Crystal, Case, Theory, Remark, Segregation energy relative to an interstitial site in bulk Rh (negative = favorable segregation) [eV]
O segregated at the Σ3 (112)[1-10] symmetric tilt grain boundary in fcc Rh, "minimum-energy interstitial configuration, one solute per 0.71 nm²", DFT-r2SCAN, this method missed its lab check, -1.00